DFT results

An N atom (in C2H6N; bonded to 2 C, and to Si of the surface) of reacted ZrCp(NMe2)3 (split into C9H17FN2Zr (with F from the slab, with no bond to the surface) and C2H6N (on Si)) on F-covered α-cristobalite SiO₂(101) (F coverage = 4.9 nm⁻²) (θ = 0.61 nm⁻²) was studied in r2SCAN on r2SCAN+rVV10 geometries (remark: other products may be lower), where its Bader charge of N (ground state) equals -1.59 e, its Bader charge of N (with the core hole, counting its charge) equals -1.35 e and its adsorbate's gain of Bader electrons with the core hole (which overstates the charge transfer) equals 0.16.
Within r2SCAN on r2SCAN+rVV10 geometries, a surface N atom (bonded to 3 Ga, and to Al of the adsorbate; 0.1 Å above the adsorbate-free surface's top heavy atom) beside intact adsorbed AlEt3 on bare (10-10) face of GaN (θ = 1.01 nm⁻²) (remark: at best metastable, as a reacted form is lower) is found to have a Bader charge of N (ground state) of -1.78 e and a Bader charge of N (with the core hole, counting its charge) of -1.45 e.